First-principles data

| Formula | Case | Theory | Remark | Result |
|---|---|---|---|---|
| In-Ga-Zn oxide (amorphous, 3:1:1 metal atomic ratio) | In atom (bonded to 6 O; 3.57 Å from the defect) at an O vacancy holding one H (charge +1; as H on metal; the missing O was bonded to 2 In, 1 Ga and 1 Zn; nearest metals Ga at 1.7 Å, In at 2.2 Å, In at 2.3 Å, Zn at 2.7 Å and Ga at 3.2 Å) | r2SCAN | not checked against measurements; a learned potential made the glass; includes a lasting rearrangement of the glass; without the cell's charged background, about 0.2 eV higher per unit of positive charge; with the core hole its sign may differ | initial-state In 1s binding-energy shift (relative to its element's mean in the defect-free film) -0.31 eV; initial-state In 1s binding-energy shift (relative to the same atom without the defect) -0.08 eV |
| In-Ga-Zn oxide (amorphous, 3:2:1 metal atomic ratio) | In atom (bonded to 5 O and 1 H; to 6 O without the defect; 2.23 Å from the defect) at an O vacancy holding two H (charge +2; as one H on metal and a hydroxyl; the missing O was bonded to 3 In and 1 Ga; nearest metals In at 2.1 Å, In at 2.2 Å, Ga at 2.4 Å, In at 2.4 Å and Ga at 3.7 Å) | r2SCAN | not checked against measurements; a learned potential made the glass; without the cell's charged background, about 0.2 eV higher per unit of positive charge; with the core hole its sign may differ | initial-state In 1s binding-energy shift (relative to its element's mean in the defect-free film) -0.17 eV; initial-state In 1s binding-energy shift (relative to the same atom without the defect) 0.51 eV |
| amorphous In-Zn oxide (In:Zn = 1:1) | In atom (bonded to 6 O; 3.75 Å from the defect) at an O vacancy holding one H (charge +1; as H on metal; the missing O was bonded to 2 In and 2 Zn; nearest metals Zn at 1.9 Å, In at 2.1 Å, Zn at 2.6 Å, In at 3.0 Å and In at 3.6 Å) | r2SCAN | not checked against measurements; a learned potential made the glass; without the cell's charged background, about 0.2 eV higher per unit of positive charge; with the core hole its sign may differ | initial-state In 1s binding-energy shift (relative to its element's mean in the defect-free film) 0.27 eV; initial-state In 1s binding-energy shift (relative to the same atom without the defect) 0.04 eV |
| amorphous In-Ga oxide (In:Ga = 1:5) | In atom (neighbours O at 2.07, 2.10, 2.12, 2.20, 2.39 and 2.44 Å; nearest metal Ga at 2.98 Å), defect-free, quenched sample 5 | r2SCAN | not checked against measurements; a learned potential made the glass | initial-state In 1s binding-energy shift (relative to its element's mean in the defect-free film) 0.07 eV |
| In-Ga-Zn oxide (amorphous, 3:1:2 metal atomic ratio) | In atom (bonded to 6 O; 2.63 Å from the defect) at interstitial H (charge -1; as a hydroxyl; nearest metals Ga at 2.3 Å, Zn at 2.5 Å, In at 2.6 Å, In at 2.8 Å and Zn at 2.8 Å) | r2SCAN | not checked against measurements; a learned potential made the glass; it may ionize in a larger cell; metals trap two of the electrons, and in HSE06 such forms are almost never as stable as charge +1; without the cell's charged background, about 0.2 eV higher per unit of positive charge; with the core hole its sign may differ | initial-state In 1s binding-energy shift (relative to its element's mean in the defect-free film) -0.10 eV; initial-state In 1s binding-energy shift (relative to the same atom without the defect) 0.04 eV |
| amorphous In-Zn oxide (In:Zn = 5:1) | In atom (bonded to 5 O; 3.56 Å from the defect) at interstitial H (charge -1; as H on metal; nearest metals In at 1.8 Å, In at 1.9 Å, Zn at 2.2 Å, Zn at 3.5 Å and In at 3.5 Å) | r2SCAN | not checked against measurements; a learned potential made the glass; usually not the lowest form at this charge; without the cell's charged background, about 0.2 eV higher per unit of positive charge; with the core hole its sign may differ | initial-state In 1s binding-energy shift (relative to its element's mean in the defect-free film) -0.33 eV; initial-state In 1s binding-energy shift (relative to the same atom without the defect) -0.01 eV |
| amorphous InGaZnO4 | In atom (with a share of the trapped electrons; neighbours O at 2.09, 2.15, 2.19 and 2.45 Å; nearest metal Zn at 2.65 Å; 1.82 Å from the defect) at an O vacancy holding one H (charge -1; as H on metal; the missing O was bonded to 2 In, 1 Ga and 1 Zn; nearest metals In at 1.8 Å, Zn at 1.9 Å, Ga at 2.3 Å, In at 2.6 Å and Zn at 3.0 Å) | r2SCAN | not checked against measurements; a learned potential made the glass; it may ionize in a larger cell; metals trap two of the electrons, and in HSE06 such forms are almost never as stable as charge +1; without the cell's charged background, about 0.2 eV higher per unit of positive charge; with the core hole its sign may differ | initial-state In 1s binding-energy shift (relative to its element's mean in the defect-free film) -0.54 eV; initial-state In 1s binding-energy shift (relative to the same atom without the defect) -0.14 eV |
| amorphous In-Ga-Zn oxide (In:Ga:Zn = 2:3:1) | In atom (with a share of the trapped electrons; neighbours O at 2.09, 2.27, 2.30, 2.46 and 2.50 Å; nearest metal In at 2.85 Å; 2.3 Å from the defect) at an O vacancy (charge 0; the missing O was bonded to 3 In and 1 Ga; nearest metals In at 1.7 Å, In at 2.3 Å, Ga at 2.5 Å, Ga at 2.8 Å and In at 2.8 Å) | r2SCAN | not checked against measurements; a learned potential made the glass; with the core hole its sign may differ | initial-state In 1s binding-energy shift (relative to its element's mean in the defect-free film) 0.22 eV; initial-state In 1s binding-energy shift (relative to the same atom without the defect) 0.11 eV |
| In-Ga-Zn oxide (amorphous, 10:1:1 metal atomic ratio) | In atom (neighbours O at 2.13, 2.17, 2.27 and 2.34 Å; H at 1.84 and 1.87 Å; nearest metal In at 2.96 Å; 1.81 Å from the defect) at an O vacancy holding two H (charge 0; as two H on metals; the missing O was bonded to 2 In and 1 Ga; nearest metals In at 1.8 Å, In at 2.1 Å, Ga at 2.9 Å, In at 3.2 Å and In at 3.5 Å) | r2SCAN | not checked against measurements; a learned potential made the glass; with the core hole its sign may differ | initial-state In 1s binding-energy shift (relative to its element's mean in the defect-free film) 0.37 eV; initial-state In 1s binding-energy shift (relative to the same atom without the defect) 0.50 eV |
| amorphous In-Ga-Zn oxide (In:Ga:Zn = 1:1:4) | In atom (with a share of the trapped electrons; neighbours O at 2.17, 2.28, 2.29 and 2.44 Å; H at 2.02 Å; nearest metal In at 2.80 Å; 2.02 Å from the defect) at an O vacancy with one H 3.6 Å away (charge -1; as H on metal; the missing O was bonded to 2 In and 2 Zn; the metals nearest to the vacant site are In at 1.8 Å, In at 2.1 Å, Zn at 2.3 Å, Zn at 2.4 Å and In at 3.5 Å) | r2SCAN | not checked against measurements; a learned potential made the glass; it may ionize in a larger cell; metals trap two of the electrons, and in HSE06 such forms are almost never as stable as charge +1; without the cell's charged background, about 0.2 eV higher per unit of positive charge; with the core hole its sign may differ | initial-state In 1s binding-energy shift (relative to its element's mean in the defect-free film) -0.01 eV; initial-state In 1s binding-energy shift (relative to the same atom without the defect) 0.30 eV |
| indium gallium oxide (amorphous, 2 In per 1 Ga) | In atom (bonded to 6 O; 3.62 Å from the defect) at interstitial H (charge -1; as H on metal; nearest metals In at 1.8 Å, In at 2.0 Å, In at 3.0 Å, In at 3.4 Å and Ga at 3.5 Å) | r2SCAN | not checked against measurements; a learned potential made the glass; usually not the lowest form at this charge; includes a lasting rearrangement of the glass; without the cell's charged background, about 0.2 eV higher per unit of positive charge; with the core hole its sign may differ | initial-state In 1s binding-energy shift (relative to its element's mean in the defect-free film) -0.06 eV; initial-state In 1s binding-energy shift (relative to the same atom without the defect) -0.17 eV |
| In-Ga-Zn oxide (amorphous, 2:1:3 metal atomic ratio) | In atom (bonded to 6 O; 3.81 Å from the defect) at interstitial H (charge -1; as H on metal; nearest metals In at 1.8 Å, Zn at 2.4 Å, Zn at 2.5 Å, In at 2.8 Å and Zn at 3.0 Å) | r2SCAN | not checked against measurements; a learned potential made the glass; usually not the lowest form at this charge; without the cell's charged background, about 0.2 eV higher per unit of positive charge; with the core hole its sign may differ | initial-state In 1s binding-energy shift (relative to its element's mean in the defect-free film) -0.03 eV; initial-state In 1s binding-energy shift (relative to the same atom without the defect) 0.11 eV |
| amorphous In-Ga oxide (In:Ga = 1:2) | In atom (bonded to 6 O; 2.82 Å from the defect) at interstitial H (charge -1; as H on metal; nearest metals Ga at 1.6 Å, Ga at 2.2 Å, Ga at 2.6 Å, In at 2.8 Å and Ga at 3.1 Å) | r2SCAN | not checked against measurements; a learned potential made the glass; usually not the lowest form at this charge; without the cell's charged background, about 0.2 eV higher per unit of positive charge; with the core hole its sign may differ | initial-state In 1s binding-energy shift (relative to its element's mean in the defect-free film) -0.36 eV; initial-state In 1s binding-energy shift (relative to the same atom without the defect) -0.01 eV |
| amorphous In-Zn oxide (In:Zn = 1:3) | In atom (bonded to 5 O; 3.65 Å from the defect) at an O vacancy (charge +2; the missing O was bonded to 1 In and 4 Zn; nearest metals Zn at 2.0 Å, Zn at 2.1 Å, Zn at 2.3 Å, In at 2.4 Å and Zn at 3.0 Å) | r2SCAN | not checked against measurements; a learned potential made the glass; includes a lasting rearrangement of the glass; without the cell's charged background, about 0.2 eV higher per unit of positive charge; with the core hole its sign may differ | initial-state In 1s binding-energy shift (relative to its element's mean in the defect-free film) 0.01 eV; initial-state In 1s binding-energy shift (relative to the same atom without the defect) -0.36 eV |
| amorphous In-Ga oxide (In:Ga = 1:1) | In atom (bonded to 7 O; to 6 O without the defect; 3.56 Å from the defect) at an O vacancy with one H 3.2 Å away (charge -1; as H on metal; the missing O was bonded to 3 In and 1 Ga; the metals nearest to the vacant site are Ga at 1.7 Å, In at 1.8 Å, In at 2.5 Å, Ga at 3.6 Å and Ga at 3.7 Å) | r2SCAN | not checked against measurements; a learned potential made the glass; metals trap two of the electrons, and in HSE06 such forms are almost never as stable as charge +1; without the cell's charged background, about 0.2 eV higher per unit of positive charge; with the core hole its sign may differ | initial-state In 1s binding-energy shift (relative to its element's mean in the defect-free film) 0.46 eV; initial-state In 1s binding-energy shift (relative to the same atom without the defect) 0.02 eV |
| non-crystalline In2O3 | In atom (bonded to 6 O; 3.14 Å from the defect) at interstitial H (charge +1; as a hydroxyl; nearest metals In at 2.5 Å, In at 2.6 Å, In at 2.7 Å, In at 2.8 Å and In at 3.0 Å) | r2SCAN | not checked against measurements; a learned potential made the glass; without the cell's charged background, about 0.2 eV higher per unit of positive charge; with the core hole its sign may differ | initial-state In 1s binding-energy shift (relative to its element's mean in the defect-free film) -0.15 eV; initial-state In 1s binding-energy shift (relative to the same atom without the defect) 0.01 eV |
| In-Ga-Zn oxide (amorphous, 1:2:1 metal atomic ratio) | In atom (bonded to 4 O; to 5 O without the defect; 3.11 Å from the defect) at interstitial H (charge -1; as a hydroxyl; nearest metals Ga at 2.4 Å, Ga at 2.5 Å, In at 3.1 Å, Ga at 3.3 Å and Ga at 3.3 Å) | r2SCAN | not checked against measurements; a learned potential made the glass; metals trap two of the electrons, and in HSE06 such forms are almost never as stable as charge +1; includes a lasting rearrangement of the glass; without the cell's charged background, about 0.2 eV higher per unit of positive charge; with the core hole its sign may differ | initial-state In 1s binding-energy shift (relative to its element's mean in the defect-free film) 0.30 eV; initial-state In 1s binding-energy shift (relative to the same atom without the defect) -0.10 eV |
| amorphous In-Ga oxide (In:Ga = 3:1) | In atom (with a share of the trapped electrons; neighbours O at 2.05, 2.22, 2.23, 2.39 and 2.42 Å; nearest metal In at 2.95 Å; 4.48 Å from the defect) at interstitial H (charge -1; as a hydroxyl; nearest metals Ga at 2.3 Å, In at 2.7 Å, In at 2.8 Å, In at 2.9 Å and In at 3.1 Å) | r2SCAN | not checked against measurements; a learned potential made the glass; metals trap two of the electrons, and in HSE06 such forms are almost never as stable as charge +1; includes a lasting rearrangement of the glass; without the cell's charged background, about 0.2 eV higher per unit of positive charge; with the core hole its sign may differ | initial-state In 1s binding-energy shift (relative to its element's mean in the defect-free film) 0.34 eV; initial-state In 1s binding-energy shift (relative to the same atom without the defect) 0.33 eV |
| In-Ga-Zn oxide (amorphous, 2:1:1 metal atomic ratio) | In atom (bonded to 6 O; 3.88 Å from the defect) at an O vacancy holding one H (charge -1; as H on metal; the missing O was bonded to 2 In and 1 Ga; nearest metals In at 2.0 Å, In at 2.1 Å, Ga at 2.1 Å, Zn at 2.7 Å and Zn at 3.2 Å) | r2SCAN | not checked against measurements; a learned potential made the glass; it may ionize in a larger cell; metals trap two of the electrons, and in HSE06 such forms are almost never as stable as charge +1; without the cell's charged background, about 0.2 eV higher per unit of positive charge; with the core hole its sign may differ | initial-state In 1s binding-energy shift (relative to its element's mean in the defect-free film) 0.35 eV; initial-state In 1s binding-energy shift (relative to the same atom without the defect) 0.10 eV |
| In-Ga-Zn oxide (amorphous, 1:4:1 metal atomic ratio) | In atom (bonded to 5 O; 3.41 Å from the defect) at interstitial H (charge -1; as a hydroxyl; nearest metals Zn at 2.4 Å, Ga at 2.5 Å, Zn at 2.6 Å, Ga at 2.6 Å and In at 3.1 Å) | r2SCAN | not checked against measurements; a learned potential made the glass; metals trap two of the electrons, and in HSE06 such forms are almost never as stable as charge +1; includes a lasting rearrangement of the glass; without the cell's charged background, about 0.2 eV higher per unit of positive charge; with the core hole its sign may differ | initial-state In 1s binding-energy shift (relative to its element's mean in the defect-free film) -0.06 eV; initial-state In 1s binding-energy shift (relative to the same atom without the defect) -0.10 eV |